crystal, case, functional, remark, result
amorphous SiO2 with 4.1 Si-CH3 per nm², "etch step (*O)2Si(CH3)2 + HCl(g) → (*O)2SiCl(CH3) + CH4(g) (HCl replacing CH3), at the Si that starts bonded to O at 1.64, O at 1.65, C at 1.84 and C at 1.85 Å, whose 1.84 Å bond breaks, 1.45 nm² cell", r2SCAN+rVV10, one patch of a glass that a learned potential made; one site of one small amorphous model; so low a frequency is only rough, lower bound on the imaginary frequency of the transition state 154 cm^-1
"Si0.5Ge0.5(100), with OH on each dimer's Si and H on its Ge, on alternate sides of the row", "etch step (*Ge)(*GeH)(*Si)Si(OH) + H2O(g) + H2O(g) → (*Ge)(*GeH)Si(OH)2 + *SiH + H2O(g) (H2O breaking the Si-Si back bond, with a second H2O as the proton's relay), at the Si that starts bonded to O at 1.66, Si at 2.36, Ge at 2.40 and Ge at 2.47 Å, whose 2.36 Å bond breaks, 1.22 nm² cell", r2SCAN+rVV10, one random arrangement of the alloy, lower bound on the imaginary frequency of the transition state 433 cm^-1
TiN(111) with a full monolayer of O at the next-layer N lattice sites and 1/3 ML H bonded to O, "reaction O-H* + Ru(EtCp)(NC4H4) → O-Ru(EtCp)* + pyrrole (Ru(EtCp)(NC4H4) = (ethylcyclopentadienyl)(pyrrolyl)ruthenium), 0.93 nm² surface unit cell", r2SCAN+rVV10, an unconfirmed saddle, lower bound on the imaginary frequency of the transition state 49 cm^-1; zero-point correction to the TS energy referenced to the separated reactants 0.02 eV
Si(100)-2×1 with the dangling bond of every dimer atom saturated by one F, "etch step (*Si)2(*SiF)SiF + CF2(g) → (*Si)2SiF-CF2-*SiF (CF2 inserting into the Si-Si dimer bond), 1.18 nm² supercell", r2SCAN+rVV10, so low a frequency is only rough, lower bound on the imaginary frequency of the transition state 125 cm^-1
clean W(110), "reaction C6H6N* + H2 → aniline + H* at a full inhibitor layer of aniline (bound by aniline → C6H6N* + ½ H2; 2.0 per nm²), 1.48 nm² surface unit cell", r2SCAN+rVV10, the saddle covers only part of the step, lower bound on the imaginary frequency of the transition state 1444 cm^-1; zero-point correction to the TS energy referenced to the separated reactants 0.02 eV
Ge(100)-2×1 with the dangling bond of every dimer atom saturated by one H, "etch step (*Ge)2(*GeH)GeH + CF2(g) → (*Ge)2GeH-CF2-*GeH (CF2 inserting into the Ge-Ge dimer bond), 1.28 nm² supercell", r2SCAN+rVV10, so low a frequency is only rough, lower bound on the imaginary frequency of the transition state 151 cm^-1
bare amorphous InGaZnO4, "reaction NH3 → NH2* + H* (dissociative adsorption), 1.16 nm² cell", r2SCAN+rVV10, one patch of a glass that a learned potential made; so low a frequency is only rough, lower bound on the imaginary frequency of the transition state 142 cm^-1
amorphous HfO2 with 6.7 OH/nm², "reaction APTES → C9H22NO3Si* + H* (by N-H scission; APTES = (3-aminopropyl)triethoxysilane), 1.19 nm² surface unit cell", r2SCAN+rVV10, an unconfirmed saddle; one patch of a glass that a learned potential made, lower bound on the imaginary frequency of the transition state 123 cm^-1
"GaAs(110), with one OH on each top Ga and one H on each top As", "etch step *Ga + *OH + HF(g) + H2O(g) → *Ga-F + H2O(g) + H2O(g) (HF turning OH into H2O, with H2O as the proton's relay), surface unit cell of 1.35 nm²", r2SCAN+rVV10, "the surface is metastable, as it has a lower form", lower bound on the imaginary frequency of the transition state 40 cm^-1
hydroxylated m-ZrO2(-111) surface (4.5 bridging OH/nm²), "reaction Mo(PhEt)2 → Mo(PhEt)* + PhEt (Mo(PhEt)2 = bis(ethylbenzene)molybdenum), 1.33 nm² surface unit cell", r2SCAN+rVV10, -, lower bound on the imaginary frequency of the transition state 40 cm^-1; zero-point correction to the TS energy referenced to the separated reactants -0.02 eV
clean AlAs(110), "reaction Sb (adatom) + As (top layer) → Sb (top layer) + As (adatom) (an adatom's exchange into the top layer), 1.36 nm² cell", r2SCAN+rVV10, -, lower bound on the imaginary frequency of the transition state 58 cm^-1
β-Si3N4(0001) with 6.0 OH and 6.0 NH per nm², "etch step (*N)2(*NH)Si(OH) + HF(g) + NH3(g) → (*N)(*NH)SiF(OH) + *NH + NH3(g) (HF breaking the Si-N back bond (to *N), with NH3 as the proton's relay), 1.50 nm² cell", r2SCAN+rVV10, "the saddle covers only a later part of the step; the surface is metastable, as it has a lower form", lower bound on the imaginary frequency of the transition state 250 cm^-1
hydroxylated (110) face of rutile SnO2 with 4.7 terminal OH and 4.7 bridging OH per nm², "reaction O-InMe2* + H2O → O-InMe(OH)* + CH4 (co-reactant's ligand exchange; following O-H* + InMe3 → O-InMe2* + CH4; the grafted In is bonded to one O and one OH of the surface), surface cell area 1.29 nm²", r2SCAN+rVV10, sensitive to the slab's thickness, lower bound on the imaginary frequency of the transition state 1229 cm^-1
bare wz-ZnO(10-10) slab, "etch step PF3(g) → F (on 2 Zn) + PF2 (on 1 O and 1 Zn) (PF3 breaking its P-F bond), 1.34 nm² supercell", r2SCAN+rVV10, the saddle covers only a later part of the step; so low a frequency is only rough, lower bound on the imaginary frequency of the transition state 73 cm^-1
(3 NH2 + 1 NH3) per 4 top Al atoms on AlN(0001), "reaction N-H* + Hf(NO3)4 → N-Hf(NO3)3* + HNO3, 1.00 nm² surface unit cell", r2SCAN+rVV10, the polar slab has an unscreened field, lower bound on the imaginary frequency of the transition state 380 cm^-1; zero-point correction to the TS energy referenced to the separated reactants -0.01 eV
(10-10) face of GaN with no preadsorbed species, "etch step (*N)2(*NCl)GaCl → the surface without it + GaCl(g) (GaCl leaving; once the site has reacted with 1 Cl2), 0.99 nm² supercell", r2SCAN+rVV10, it's only for a move to another site; the saddle may be that of another motion; so low a frequency is only rough, lower bound on the imaginary frequency of the transition state 13 cm^-1